{"formula": "near-interface indium dangling bond (backed by two arsenic atoms and one oxygen atom) in a stack of HfO₂ on indium-terminated InAs(001)", "case": "0.3 Å into the InAs from interface 1, the upper cation-terminated (001) face of InAs against HfO2, total charge +1, reaction: In-H + H in a bond of the channel → bare In + H2", "xc": "r2SCAN", "remark": "one path at one site in one model; the bonds that change differ from those named; not checked against measurements", "forward barrier height [eV]": 0.74, "backward barrier [eV]": 0.92, "reaction energy [eV]": -0.18}
{"formula": "non-crystalline Al₂O₃ with 7.2 surface OH groups per square nanometer", "case": "Mo(CO)6 adsorbed on a full inhibitor layer of (dimethylamino)trimethylsilane (bound by SiMe3(NMe2) + H* → SiC3H9* + C2H7N; 2.7 per nm²), 1.11 nm² supercell", "xc": "transition-state theory on rev-vdW-DF2//r2SCAN+rVV10", "remark": "not checked against measurements; one patch of a glass that a learned potential made; the slab has a lower form; with estimated vibrations", "Arrhenius activation energy for molecular desorption (250 °C) [eV]": 0.42, "log10(k_des/s⁻¹) for molecular desorption at 150 °C": 11.4, "log10(k_des/s⁻¹) for molecular desorption at 250 °C": 12.4, "log10(k_des/s⁻¹) for molecular desorption at 350 °C": 13.0}
{"formula": "gas-phase dissociative ionization e⁻ + Se(OH)(OMe) → Se(OH) + OCH3⁺ (rearranged) + 2 e⁻", "xc": "r2SCAN-D4//ωB97X-D3(BJ)", "remark": "not checked against measurements", "thermochemical threshold E_th(0 K) [eV]": 9.70}
{"formula": "bilayer of WSSe (S-W-Se from the bottom) on WSSe (Se-W-S from the bottom) midway between AbA BaB and AbA CbC stacking", "case": "sites labeled bottom to top, uppercase for anions and lowercase for cations", "xc": "r2SCAN+rVV10", "remark": "not checked against measurements", "energy relative to AbA BaB stacking [meV per unit cell]": 19.03, "van der Waals gap (distance between facing atomic planes) [angstrom]": 3.231}
{"formula": "t-Te", "case": "phosphorus interstitial defect", "xc": "r2SCAN+rVV10", "net atomic charge of P from Bader analysis, defect charge state +3 [e]": -0.10, "net atomic charge of P from Bader analysis, defect charge state +1 [e]": -0.22, "net atomic charge of P from Bader analysis, defect charge state 0 [e]": -0.25, "net atomic charge of P from Bader analysis, defect charge state -1 [e]": -0.29}
{"formula": "CH₂C(CH)O(a) → CH₂CO(a) + CH(a) on the iridium (111) surface", "xc": "r2SCAN+rVV10//rev-vdW-DF2", "remark": "not checked against measurements", "reaction energy for separately adsorbed reactants and products [eV]": -0.99}
{"formula": "5-layer stack of MoS2 in AbA CaC AbA BaB AcA stacking", "case": "sites labeled bottom to top, uppercase for anions and lowercase for cations", "xc": "r2SCAN+rVV10", "remark": "not checked against measurements", "mean electrostatic potential at the atomic positions in layer 2 referenced to that in layer 1 (bottom layer counted first) [mV]": 61.9, "areal density of electrons transferred upward from layer 1 to layer 2 [×10¹² cm⁻²]": -1.82, "mean electrostatic potential at the atomic positions in layer 3 referenced to that in layer 2 (bottom layer counted first) [mV]": -55.7, "areal density of electrons transferred upward from layer 2 to layer 3 [×10¹² cm⁻²]": 1.80, "mean electrostatic potential at the atomic positions in layer 4 referenced to that in layer 3 (bottom layer counted first) [mV]": -1.2, "areal density of electrons transferred upward from layer 3 to layer 4 [×10¹² cm⁻²]": -0.05}
{"formula": "Rh", "sg": "Fm-3m", "case": "interstitial S, under 1 bar of S2, if no compound forms", "xc": "r2SCAN", "remark": "not checked against measurements", "log₁₀ solubility of S (S/host atomic ratio) at 100 °C": -23.3, "log₁₀ solubility of S (S/host atomic ratio) at 400 °C": -15.3, "log₁₀ solubility of S (S/host atomic ratio) at 800 °C": -11.5}
{"formula": "amorphous In-Ga oxide (In:Ga = 1:1)", "case": "In atom (bonded to 5 O; 3.92 Å from the defect) at an O vacancy holding two H (charge 0; as two H on metals; the missing O was bonded to 2 In and 1 Ga; nearest metals Ga at 1.9 Å, In at 2.1 Å, In at 2.2 Å, Ga at 3.6 Å and In at 3.7 Å)", "xc": "r2SCAN", "remark": "not checked against measurements; a learned potential made the glass; with the core hole its sign may differ", "initial-state contribution to the In 1s binding energy shift from the average over In atoms in the defect-free film [eV]": 0.09, "In 1s BE shift (initial state only, same atom, defective minus pristine) [eV]": -0.07}
{"formula": "cubic AlRu", "sg": "Pm3̄m", "case": "titanium diffusing by the vacancy mechanism, substitutional on the Al site, paired with V_Al", "xc": "optB86b-vdW on r2SCAN geometries", "remark": "the same calculation in r2SCAN missed its lab check; the vacancy wasn't relaxed in its final electronic state", "extrinsic diffusion activation energy (fixed vacancy concentration) [eV]": 3.27}
{"formula": "titanium-doped R3m InGaZnO₄ with a dopant concentration of 3.1×10²¹ cm⁻³ (25% of the zinc sites)", "case": "ordered uncharged dopants in a crystal with separate gallium and zinc layers, r2SCAN-optimized lattice of the undoped material, spin-orbit effects ignored", "xc": "TASK on r2SCAN geometries", "remark": "the same calculation in HSE06 missed its lab check; dopant states pin the Fermi level, so the carrier count is an estimate", "optical effective mass of electrons m*_opt [m_e]": 0.619, "unscreened plasma energy ħω_p [eV]": 2.23}
{"formula": "gas-phase reaction [ScCl3]2 → 2 ScCl3", "xc": "ωB97M-V//PBE0-D3(BJ)", "remark": "not checked against measurements", "ΔH_diss(298 K) [kJ mol⁻¹]": 196.9, "reaction Gibbs free energy at 298 K and 1 bar [kJ mol⁻¹]": 146, "reaction Gibbs free energy at 500 K and 1 bar [kJ mol⁻¹]": 109, "reaction Gibbs free energy at 700 K and 1 bar [kJ mol⁻¹]": 72}
{"formula": "non-crystalline SiO₂ carrying 4.1 OH per nm² of surface", "case": "Hf atom (in C5H5Hf; bonded to 5 C, and to 3 O of the surface) of the adsorbed product of the step O-H* + (O)2Hf(C5H5)(NMe2)* → (O)3Hf(C5H5)* + HNMe2 (earlier: HfCp(NMe2)3 binds at O-H and loses NMe2 as HNMe2, then the grafted group loses NMe2 as HNMe2 to another O-H), 0.69 nm⁻² coverage", "xc": "r2SCAN ΔSCF on r2SCAN+rVV10 geometries", "remark": "its lab check passed, but had no case like this; one small patch, and a learned potential made the glass; the surface is metastable, as it has a lower form; its calibration, in a metal, may not carry over; the product may have lower forms; less sure for a transition metal in a compound", "Hf 4f7/2 core ionization energy (relative to the vacuum level of the surface with no adsorbate, calibrated using one experimental peak) [eV]": 22.74}
{"formula": "pristine (001) facet of C54-type TiSi₂", "case": "surface Ti atom (bonded to 7 Si, and to Cl and Al of the adsorbate; level with the adsorbate-free surface's top heavy atom) beside intact adsorbed AlCl3, 0.64 nm⁻² coverage", "xc": "r2SCAN on r2SCAN+rVV10 geometries", "remark": "the thin slab distorts; the surface is metastable, as it has a lower form; at best metastable, as a reacted form is lower; a bond of the surface opens", "ground-state Bader charge of Ti [e]": 1.27, "Ti Bader charge (core-hole state, incl. hole charge) [e]": 0.86}
{"formula": "isolated neutral K–La diatomic system", "case": "lowest state found, referenced to the free atoms", "xc": "scalar-relativistic Hartree-Fock", "remark": "not checked against measurements", "pair potential V(r) at r = 2 Å [eV]": 8.620, "pair potential V(r) at r = 2.2 Å [eV]": 4.874, "pair potential V(r) at r = 2.4 Å [eV]": 2.849, "pair potential V(r) at r = 2.6 Å [eV]": 1.720, "pair potential V(r) at r = 2.8 Å [eV]": 1.058, "pair potential V(r) at r = 3 Å [eV]": 0.645}
{"formula": "a-HfO₂", "case": "one He atom, in one cell's bottleneck window, ringed by 5 hafnium and 5 oxygen atoms, centered 0.93 Å from the nearest atom of the unperturbed matrix, closest approach 1.95 Å between helium and hafnium", "xc": "PBE0-D3(BJ) on r2SCAN+rVV10 geometries", "remark": "not checked against measurements; a learned potential made the glass; bonds of the glass change", "permeation activation energy E_P (maximum along the most favorable pathway through the glass, measured from the free gas) [eV]": 1.18, "diffusion energy barrier ΔE_diff (top of the easiest pathway through the glass, with the lowest-energy site as zero) [eV]": 0.97}
{"formula": "an isolated pair of neutral C and Pb atoms", "case": "lowest electronic state found, spin-unrestricted", "xc": "scalar-relativistic MP2", "remark": "unlike r2SCAN's", "net number of unpaired spins at a separation of 1.8 Å": 0.00}
{"formula": "cubic In₂O₃", "case": "missing indium atom, lowest-energy structure taken separately for each charge", "xc": "HSE06", "remark": "the supercell may bias an open shell's anisotropy; its two charges lie on unlike sites or axes; not checked against measurements", "CTL (0/-3) referenced to the valence band edge, cell volume changed hydrostatically by -1.5% [eV]": 2.132, "CTL (0/-3) referenced to the valence band edge, cell volume changed hydrostatically by +1.5% [eV]": 2.057, "ε(0/-3) − E_VBM at -2% (001) biaxial strain, lowest-energy orientation [eV]": 2.125, "ε(0/-3) − E_VBM at +2% (001) biaxial strain, lowest-energy orientation [eV]": 2.038, "thermodynamic transition level (0/-3) relative to the valence band maximum, uniaxial stress along [110] giving -1% strain, energetically preferred orientation [eV]": 2.111, "thermodynamic transition level (0/-3) relative to the valence band maximum, uniaxial stress along [110] giving +1% strain, energetically preferred orientation [eV]": 2.088}
{"formula": "bare Mo(110)", "case": "surface Mo atom (bonded to H and 10 Mo; level with the adsorbate-free surface's top heavy atom; one of 4 alike) beside reacted H2S (split into S (on Mo) and 2 × H (on Mo)), coverage 0.89 per nm²", "xc": "r2SCAN ΔSCF on r2SCAN+rVV10 geometries", "remark": "other products may be lower", "binding energy E_b of the molybdenum 3d5/2 level with respect to the Fermi energy after calibration to one experimental line [eV]": 227.74, "XPS chemical shift of Mo 3d5/2 from the substrate component [eV]": -0.15, "initial-state contribution to the Mo 3d5/2 core-level shift relative to the substrate peak [eV]": -0.06, "Mo 3d5/2 final-state shift vs. the substrate line [eV]": -0.09}
{"formula": "H interstitial near the SiO₂/Si(001) interface (model 2)", "case": "7.3 Å into Si from interface 1, 2 Si bonds at q = +1, 1 Si bonds at q = -1", "xc": "HISS", "remark": "one site in one model; a metastable level in HSE06; the same calculation in HSE06 missed its lab check", "E_t − E_v (+1/0), Si [eV]": 1.21}
{"formula": "the reaction MoO(NH)Cl3* → MoOCl3* + NH* on Mo/N-terminated β-Mo2N(001)", "xc": "RPBE//rev-vdW-DF2", "remark": "this method puts whole depositions too far uphill", "reaction energy for separately adsorbed reactants and products [eV]": -0.40}
{"formula": "gaseous Mo(EtCp)2H2", "case": "name: bis(ethylcyclopentadienyl)dihydridomolybdenum", "xc": "PBE0-D3(BJ)//ωB97X-D3(BJ)", "remark": "not checked against measurements; the ion is at best metastable", "adiabatic electron affinity [eV]": -0.57, "anion VDE [eV]": 0.67}
{"formula": "cubic AlLi", "sg": "Fd3̄m", "case": "Al_Li-V_Li pair", "xc": "r2SCAN", "remark": "not checked against measurements", "pair binding energy (Li vacancy and Al on Li's site, energy cost of separating the pair) [eV]": 0.05}
{"formula": "tetragonal Os₂LaSi₂", "sg": "I4/mmm", "case": "geometry optimized at the r²SCAN level", "xc": "LAK + Boltzmann transport with a constant mean free path", "remark": "not checked against measurements", "transverse orbital magnetoresistance Δρ/ρ at Bλ = 100 T nm (averaged over three axes) [%]": 0.70, "transverse orbital magnetoresistance Δρ/ρ at Bλ = 1000 T nm (averaged over three axes) [%]": 20, "orbital Δρ/ρ (B ∥ I, three-axis average, Bℓ = 100 T nm) [%]": 0.19, "orbital Δρ/ρ (B ∥ I, three-axis average, Bℓ = 1000 T nm) [%]": 3.5}